MgZr4C2Bi (space group P-6m2)
functional: DFT (r2SCAN)
absorption of a small sphere in water (400 to 700 nm): 19 μm²/μm³
absorption of a small sphere in water (700 to 1350 nm): 6.0 μm²/μm³

CaLa2Mg (space group No. 71)
functional: DFT (r2SCAN)
absorption of a small sphere in water (400 to 700 nm): 23 μm²/μm³
absorption of a small sphere in water (700 to 1350 nm): 4.7 μm²/μm³

Ga7Sn (space group No. 139)
functional: DFT (r2SCAN)
absorption of a small sphere in water (400 to 700 nm): 2.4 μm²/μm³
absorption of a small sphere in water (700 to 1350 nm): 0.88 μm²/μm³

MgRhZn6 (space group No. 191)
functional: DFT (r2SCAN)
absorption of a small sphere in water (400 to 700 nm): 11 μm²/μm³
absorption of a small sphere in water (700 to 1350 nm): 3.7 μm²/μm³

AgZn3 (space group No. 194)
functional: DFT (r2SCAN)
absorption of a small sphere in water (400 to 700 nm): 9.1 μm²/μm³
absorption of a small sphere in water (700 to 1350 nm): 4.6 μm²/μm³

Mg2NiIn2 (space group No. 141)
functional: DFT (r2SCAN)
absorption of a small sphere in water (400 to 700 nm): 15 μm²/μm³
absorption of a small sphere in water (700 to 1350 nm): 3.7 μm²/μm³

La2Ni3CuSn4 (space group P-4m2)
functional: DFT (r2SCAN)
absorption of a small sphere in water (400 to 700 nm): 18 μm²/μm³
absorption of a small sphere in water (700 to 1350 nm): 8.7 μm²/μm³

Ti2Sn3 (space group No. 64)
functional: DFT (r2SCAN)
absorption of a small sphere in water (400 to 700 nm): 12 μm²/μm³
absorption of a small sphere in water (700 to 1350 nm): 4.1 μm²/μm³

Mg5ZnGa6 (space group No. 71)
functional: DFT (r2SCAN)
absorption of a small sphere in water (400 to 700 nm): 6.9 μm²/μm³
absorption of a small sphere in water (700 to 1350 nm): 2.0 μm²/μm³

Hf3GeC2 (space group No. 194)
functional: DFT (r2SCAN)
absorption of a small sphere in water (400 to 700 nm): 16 μm²/μm³
absorption of a small sphere in water (700 to 1350 nm): 5.7 μm²/μm³

DyVB4 (space group No. 55)
functional: DFT (r2SCAN)
absorption of a small sphere in water (400 to 700 nm): 14 μm²/μm³
absorption of a small sphere in water (700 to 1350 nm): 5.0 μm²/μm³

NbCuP2 (space group No. 62)
functional: DFT (r2SCAN)
absorption of a small sphere in water (400 to 700 nm): 12 μm²/μm³
absorption of a small sphere in water (700 to 1350 nm): 4.7 μm²/μm³

LaMgCu10 (space group No. 47)
functional: DFT (r2SCAN)
absorption of a small sphere in water (400 to 700 nm): 21 μm²/μm³
absorption of a small sphere in water (700 to 1350 nm): 3.3 μm²/μm³

ScNiSn (space group No. 189)
functional: DFT (r2SCAN)
absorption of a small sphere in water (400 to 700 nm): 12 μm²/μm³
absorption of a small sphere in water (700 to 1350 nm): 3.7 μm²/μm³

EuIr2Ge2 (space group No. 139)
functional: DFT (r2SCAN)
absorption of a small sphere in water (400 to 700 nm): 16 μm²/μm³
absorption of a small sphere in water (700 to 1350 nm): 6.1 μm²/μm³

Co5Si (space group No. 65)
functional: DFT (r2SCAN)
absorption of a small sphere in water (400 to 700 nm): 16 μm²/μm³
absorption of a small sphere in water (700 to 1350 nm): 5.4 μm²/μm³

Sc3IrGa5 (space group No. 38)
functional: DFT (r2SCAN)
absorption of a small sphere in water (400 to 700 nm): 12 μm²/μm³
absorption of a small sphere in water (700 to 1350 nm): 4.2 μm²/μm³

Y2SnBi (space group No. 63)
functional: r2SCAN+rVV10
absorption of a small sphere in water (400 to 700 nm): 12 μm²/μm³
absorption of a small sphere in water (700 to 1350 nm): 5.7 μm²/μm³

MoMnFe4 (space group F-43m)
functional: DFT (r2SCAN)
absorption of a small sphere in water (400 to 700 nm): 10 μm²/μm³
absorption of a small sphere in water (700 to 1350 nm): 3.3 μm²/μm³

Zr4NiN2 (space group No. 63)
functional: DFT (r2SCAN)
absorption of a small sphere in water (400 to 700 nm): 16 μm²/μm³
absorption of a small sphere in water (700 to 1350 nm): 5.7 μm²/μm³

La2Au3Al (space group No. 69)
functional: DFT (r2SCAN)
absorption of a small sphere in water (400 to 700 nm): 31 μm²/μm³
absorption of a small sphere in water (700 to 1350 nm): 5.2 μm²/μm³

Y2Ir2ZnAl (space group Ibam)
functional: DFT (r2SCAN)
absorption of a small sphere in water (400 to 700 nm): 15 μm²/μm³
absorption of a small sphere in water (700 to 1350 nm): 4.6 μm²/μm³

Mg2InSn2 (space group No. 127)
functional: DFT (r2SCAN)
absorption of a small sphere in water (400 to 700 nm): 9.2 μm²/μm³
absorption of a small sphere in water (700 to 1350 nm): 2.5 μm²/μm³

CaLa2Sn (space group No. 123)
functional: DFT (r2SCAN)
absorption of a small sphere in water (400 to 700 nm): 20 μm²/μm³
absorption of a small sphere in water (700 to 1350 nm): 6.2 μm²/μm³

LaMg3Ir2 (space group C2/m)
functional: DFT (r2SCAN)
absorption of a small sphere in water (400 to 700 nm): 16 μm²/μm³
absorption of a small sphere in water (700 to 1350 nm): 4.8 μm²/μm³

LaPd6Sn4 (space group No. 187)
functional: DFT (r2SCAN)
absorption of a small sphere in water (400 to 700 nm): 20 μm²/μm³
absorption of a small sphere in water (700 to 1350 nm): 6.5 μm²/μm³

La4Mg3Zn (space group No. 123)
functional: DFT (r2SCAN)
absorption of a small sphere in water (400 to 700 nm): 20 μm²/μm³
absorption of a small sphere in water (700 to 1350 nm): 4.9 μm²/μm³

ScMgPdAu (space group No. 216)
functional: DFT (r2SCAN)
absorption of a small sphere in water (400 to 700 nm): 34 μm²/μm³
absorption of a small sphere in water (700 to 1350 nm): 2.5 μm²/μm³

SrMg9Pd3 (space group No. 12)
functional: DFT (r2SCAN)
absorption of a small sphere in water (400 to 700 nm): 29 μm²/μm³
absorption of a small sphere in water (700 to 1350 nm): 2.4 μm²/μm³

La3Sc7Pt4 (space group No. 12)
functional: DFT (r2SCAN)
absorption of a small sphere in water (400 to 700 nm): 23 μm²/μm³
absorption of a small sphere in water (700 to 1350 nm): 5.8 μm²/μm³

Y3GaOS (space group No. 11)
functional: DFT (r2SCAN)
absorption of a small sphere in water (400 to 700 nm): 25 μm²/μm³
absorption of a small sphere in water (700 to 1350 nm): 7.9 μm²/μm³

Sr4YZn5 (space group No. 123)
functional: DFT (r2SCAN)
absorption of a small sphere in water (400 to 700 nm): 31 μm²/μm³
absorption of a small sphere in water (700 to 1350 nm): 7.4 μm²/μm³